Simulation summary

H4Pb2CuO4I2 [P4mm, no. 99] | r2SCAN | optical absorption threshold at 10 per micron: 3.608 eV | reflectance R at λ = 589 nm: 15.51 % | refractive index at a wavelength of 589 nm: 2.299 | k (589 nm): 0.025 | refractive index at a wavelength of 193 nm: 1.883 | k (193 nm): 1.970